Calculated properties

## bare (111)-oriented iridium surface, ordered monolayer of the carboxylic acid C7H5F9O2 (R-COOH → RCOO* + ½ H2, R = 1H,1H,2H,2H-perfluorohexyl), packing density 3.14 molecules/nm², 2 per supercell
optB88-vdW on rev-vdW-DF2 geometries results
remark: not checked against measurements; noisy by about 0.05 eV
substrate work function before coating: 5.77 eV